Computed values

We ran HSE06+rVV10 on r2SCAN+rVV10 geometries on one Re atom on free-standing graphene with a Stone-Wales defect (remark: the same calculation in r2SCAN+rVV10 missed its lab check) and found that its energy of the most strongly bound site measured from the adatom state on the pristine sheet is -2.29 eV and its ΔETS for passing through the sheet (ref. adatom on pristine sheet) is 0.97 eV.
When single Re atom on unsupported 1H-phase MoS2 monolayer with a pore left by removing one Mo and its full shell of six S is calculated with rev-vdW-DF2 on r2SCAN+rVV10 geometries (remark: the same calculation in r2SCAN+rVV10 missed its lab check; includes a lasting relaxation of the sheet; the empty opening is metastable), the ΔETS for passing through the sheet (ref. adatom on pristine sheet) is -5.97 eV.